Computed values

Compound & System & Functional & Remark & Result \\
\hline
α-cristobalite SiO₂(101) surface with 4.9 single silanol groups per nm² & band of the bend of OH bonded to Si (mixed with the motion of the slab's own bonds; Si-O stretch of OH bonded to Si; 2 modes per cell) at the reacting site before the step O-HfCl3* + H2O2 → O-HfCl2(OOH)* + HCl (earlier: HfCl4 binds at O-H and loses Cl as HCl), 1.6 nm² per periodic cell & r2SCAN+rVV10 & such values missed their lab check in r2SCAN+rVV10; less sure, as it couples to atoms that were held & min. harmonic freq. in the band 858 cm-1; maximum harmonic wavenumber among the band's modes 875 cm-1; harmonic wavenumber ν̃ probed by a surface-normal electric field 874 cm-1; IR frequency in the harmonic approximation, with the E-field along the surface 861 cm-1 \\
amorphous HfO₂ surface with 6.7 nm⁻² OH, modified by OH→Cl replacement at 1.7 nm⁻² & recoil ejection of Hf from the surface, θ = 0° kick along the outward normal to Hf, anchored by 6 Hf-O and 1 Hf-Cl bonds, 3.57 Å below the highest atom, 1.19 nm² cell, 0 K & r2SCAN meta-GGA & a learned potential made the glass & mean length of its Hf–O bonds with the surface prior to the kick 2.14 Å; Hf–Cl distance (bond to the surface, before recoil) 2.69 Å; QTAIM charge of the kicked Hf atom prior to the kick 2.62 e; mean Bader charge on the bonded Cl neighbors before the kick -0.73 e; mean Bader charge on the bonded O neighbors before the kick -1.31 e \\